Computed values

We ran HISS on oxygen at the chlorine position (next to 1 Mg and 2 Mn) in a sheet of Mg2MnCl6 (1 in 18) (remark: doubtful) and found that its EA is 6.28 eV.

We ran DFT-PBEsol on a neutral Nb-on-Ti antisite (site 2 of 2) in NbWTi2O8 [Cmm2] (24-atom cell, from the pure elements) and found that its formation energy E_f is 1.39 eV.

When a (110)-oriented FePdNi4 surface [C2/m, No. 12] (9.6 Å film) is calculated with DFT-HSE06 (remark: doubtful: it includes the strain energy of another functional's geometry), the surface energy σ is 1.76 J m-2.

We ran DFT-PBEsol on Mg3PdCu [Cmcm, No. 63] and found that its wavenumber of the lowest-lying optical phonon at the Brillouin zone centre (negative if imaginary) is 57.38 cm^-1.

We ran DFT-HSE06 on TaNbVN3 [P3m1, No. 156] (remark: doubtful: it includes the strain energy of another functional's geometry) and found that its ΔE_f is -1.28 eV atom⁻¹.

We ran DFT-r2SCAN on a neutral cobalt-site vacancy (site 2 of 5) in NbWRuCo5 [Pmm2, No. 25] (32-atom cell) and found that its electronic density of states near the Fermi level (within about 0.4 eV) is 0.849 states/eV per atom.

When RaAlO6I [P312, No. 149] is calculated with DD-r²SCANH, the calculated widest DOS gap near the Fermi level E_F is 6.097 eV and the calculated occupied-unoccupied gap is 6.097 eV.

When RhPt2Cu5 [I4/mmm, No. 139] is calculated with HISS, the electronic density of states near the Fermi level (within about 0.4 eV) is 0.487 states/eV per atom.

When Ta3W2Al6 [Cmmm, No. 65] is calculated with PET-OMAD-S (machine-learned potential), the highest Γ-point phonon frequency of the simulation cell is 408.2 cm^-1.

We ran DFT-PBEsol on a (010)-oriented TiPt surface [Pnma, No. 62] (8.9 Å film) and found that its electron work function is 4.74 eV.

When TiAuZn2 [F-43m, No. 216] is calculated with DFT-HSE06, the electronic density of states near the Fermi level (within about 0.2 eV) is 0.380 states/eV per atom and the mean Fermi speed is 5.309 10⁵ m/s.

We ran DD-RSH-CAM on BaO [P42/mnm, No. 136] and found that its calculated widest DOS gap near the Fermi level E_F is 4.391 eV and its calculated occupied-unoccupied gap is 4.391 eV. As measured, BaO (Fm-3m) has a band gap of 4.2 eV (single crystal).

When vanadium at the hafnium position in HfNb3WC5 [R3m, No. 160] (1 in 4) is calculated with DFT-r2SCAN, the lattice parameter along the a axis is 3.160 Å, the lattice parameter c is 38.68 Å, the mean distance between the dopant and its 6 nearest neighbours is 2.216 Å and the relative variation of the volume per atom is -1.197 %.

When arsenic at the silicon position (site 2 of 2) in Pd2Si [P31m, No. 157] (1 in 9) is calculated with r²SCAN+SOC, the electronic density of states near the Fermi level (within about 0.4 eV) is 0.193 states/eV per atom.

We ran GAM on O substituting for F in SrMoF6 [R-3] (4.17% O) (remark: doubtful: the average over energy may be far from the value at the Fermi level itself, and can even change the other way) and found that its electronic density of states near the Fermi level (within about 0.4 eV) is 0.419 states/eV per atom.

We ran HSE06+D3 on TaCl3Br [C2/m, No. 12] (remark: doubtful: two programs disagree under rev-vdW-DF2) and found that its lattice parameter c is 8.334 Å.

We ran DFT-r2SCAN on a neutral Rh interstitial in Ba2Rh [P-3m1] (36-atom cell) (remark: doubtful: the result may have an error that comes from the set-up or the analysis) and found that its maximum atomic displacement in the host lattice is 3.806 Å.

We ran DFT-PBEsol on Cs4Pd2TeSe3 [Pm] (remark: doubtful: the cell and its end members may not have kept one structure) and found that its excess enthalpy over a mechanical mixture of Pbam Cs2PdTe2 and Pbam Cs2PdSe2 is 7.374 meV/atom.

We ran DFT-PBEsol on a neutral aluminum-on-magnesium antisite in MgGa2Al2 [I4/mmm, No. 139] (45-atom cell) (remark: doubtful) and found that its electronic density of states near the Fermi level (within about 0.4 eV) is 0.308 states/eV per atom.

When ordered PbSnSe0.5Te1.5 [C2/m, No. 12] is calculated with MS1 (remark: doubtful: it includes the strain energy of another functional's geometry), the ΔE_f is -0.33 eV atom⁻¹.

We ran DFT-HSE06 on B substituting for Zn in Sr2Zn2Sb2O [P63/mmc] (1 in 12) (remark: doubtful) and found that its calculated widest DOS gap near the Fermi level E_F is 0.664 eV.

When antimony at the scandium position in perovskite YScO3 (1 in 8) is calculated with DFT-r2SCAN, the calculated widest DOS gap near the Fermi level E_F is 2.353 eV and the calculated occupied-unoccupied gap is 2.353 eV. When YScO3 (phase not stated) is measured, the band gap is 5.8 eV (film, co-sputtered on Ge).

When a (001)-oriented Ti2NbPd8 surface [C2/m, No. 12] (12.0 Å film) is calculated with DFT-r2SCAN, the electron work function is 4.02 eV.

When tantalum at the titanium position in Ti2CoPd [P4/mmm, No. 123] (1 in 16) is calculated with r²SCAN+rVV10 (remark: doubtful), the substitution energy is 0.51 eV.